[PBEsol on rescaled r²SCAN geometries] Mo3Si (Pm-3n), C trapped at a vacancy of Mo, C next to 1 Si and 5 Mo (remark: not checked against measurements): binding energy of interstitial C to the vacancy (positive if they attract, without zero-point energy) = 2.44 eV, binding energy of interstitial C to the vacancy (positive if they attract, with zero-point energy from r2SCAN) = 2.48 eV
[r²SCAN] Ti2AlN (P63/mmc, #194), V_Ti–C complex, C coordinated by 3 Al and 3 Ti (remark: not checked against measurements; the lowest interstitial has a host atom off its site, which may take a high barrier to reach; in the undisturbed crystal it would dissolve less, bind to vacancies more strongly and perhaps move faster; a site further from the vacancy may bind it more): binding energy of interstitial C to the vacancy (positive if they attract, without zero-point energy) = -0.66 eV, binding energy of interstitial C to the vacancy (positive if they attract, with zero-point energy) = -0.64 eV